Calculated properties

Within r2SCAN+SOC, Ge₂Sn₂Si₃C in No. 38 (remark: doubtful: the cell and its end members may not have kept one structure) is found to have a ΔE_mix vs. Amm2 Ge₂Si₅C and Amm2 Ge₂Sn₅C of -2.888 meV per atom.
Within r2SCAN+SOC, Ge2Sn3Si2C in Amm2 (remark: doubtful: the cell and its end members may not have kept one structure) is found to have a ΔE_mix vs. Amm2 Ge₂Si₅C and Amm2 Ge₂Sn₅C of 145.7 meV per atom.